Calculated properties

| compound | symmetry | case | functional | remark | result |
|---|---|---|---|---|---|
| SrIn2Se4 | I422 | constrained to the CaIn2Se4 lattice | HSE06 | - | calculated smallest direct gap 2.784 eV |
| Na3VO4 | I-42m | - | HSE06 | - | calculated band gap 5.58 eV |
| TiNbGa6 | P4/mmm | - | SevenNet-0 (machine-learned potential) | - | energy of formation -0.34 eV/atom |
| Ti3S2Se4 | P3m1 | +1% (0001) biaxial strain | r2SCAN+D3(BJ) | - | density of states within about 0.2 eV of the Fermi level 0.187 states/eV per atom; energy relative to the unstrained cell 1.782 meV/atom; mean in-plane stress, positive in tension 1.433 GPa |
| PdSnSeS2 | C2/m | - | rVV10 | - | mean electron mass 0.31 m_e |
| Ba4Mn4Sn3Ge | I4mm | - | MACE-MPA-0 (machine-learned potential) | not the ground state | bulk modulus 32 GPa |
| Ga3AlAsN3 | Pm | - | PBEsol | - | density of states within about 0.2 eV of the Fermi level 0.092 states/eV per atom |
| SnGe5C2 | R3m | +0.75% biaxial strain in the (0001) plane | TPSS | - | density of states within about 0.2 eV of the Fermi level 0.089 states/eV per atom |
| Cs2KRbPt2C4 | Cm | - | PBEsol | - | calculated smallest direct gap 1.163 eV |
| In2Ga4P3Sb3 | P3m1 | constrained to the In2Ga4As3Sb3 lattice | r2SCAN | - | mean distance to the nearest neighbour 2.517 Å; mean distance from the P site to its 4 nearest neighbours 2.549 Å |
| Ca2HfZrSbP3 | Pm | -1% (001) biaxial strain | HSE03+SOC | - | density of states within about 0.2 eV of the Fermi level 0.126 states/eV per atom; energy relative to the unstrained cell 2.043 meV/atom; mean in-plane stress, positive in tension -1.437 GPa |
| MgScCu2 | Fm-3m | -2% (111) biaxial strain | SevenNet-l3i5 (machine-learned potential) | - | volume 15.8 Å³/atom |
| HgYAuGa | F-43m | constrained to the MgYAuGa lattice | r2SCAN | without LO-TO splitting | top optical phonon 163 cm-1 |
| MgAl2GeN4 | I-42m | +1.5% (100) biaxial strain | SevenNet-0 (machine-learned potential) | - | volume 11.5 Å³/atom |
| ZrV5 | Cmmm | - | PET-OMat-S (machine-learned potential) | - | shear modulus (Hill average) 22.06 GPa; Young's modulus (Hill average) 62.81 GPa; Poisson's ratio (Hill average) 0.424; longitudinal speed of sound in a polycrystal 5.117 km/s; transverse speed of sound in a polycrystal 1.861 km/s; elastic Debye temperature 254.9 K |
| TiTaZrAl5 | P4/mmm | - | r2SCAN+rVV10 | - | volume 16.6 Å³/atom |